Calculated properties

defect chalcopyrite CdIn2Te4 in I-4 | a fit to the RPA's screening (on r2SCAN's bands) | screening parameter: 1.13 Å⁻¹
chalcopyrite CuGaSe2 | a fit to the RPA's screening (on r2SCAN's bands) | screening parameter: 1.22 Å⁻¹
tetragonal S4SnZn2 in I-42m | a fit to the RPA's screening (on r2SCAN's bands) | screening parameter: 1.25 Å⁻¹
Cd3Zn2TeSe4 in Imm2 | a fit to the RPA's screening (on r2SCAN's bands) | screening parameter: 1.18 Å⁻¹